Formula & Symmetry & Theory & E_f [eV/atom] \\
\hline
Ti2CoIr2CuIn2 & P-4m2 & r²SCAN & -0.46 \\
LaNi2Al & Pmma & r²SCAN & -0.45 \\
Tl3Cd2SbO6 & C2/m & r²SCAN & -1.15 \\
Ba8Au2In & C2/m & r²SCAN & -0.36 \\
Li2TlCoO4 & I-42m & r2SCAN+U & -1.42 \\
Li6CrF12 & R-3 & r²SCAN & -2.72 \\
ordered Rb1.5K0.5ThTe3 & C2/m & r2SCAN+rVV10 & -1.44 \\
Mg3NiIr2 & Cmmm & r²SCAN & -0.26 \\
Lu5Au2Te2 & Cmce & r2SCAN+rVV10 & -1.07 \\
AuGeSi & Pmm2 & r²SCAN & 0.08 \\
Zr6CoRh2 & Amm2 & r²SCAN & -0.40 \\
ZnVCl4 & P2/m & r2SCAN+U+rVV10 & -1.48 \\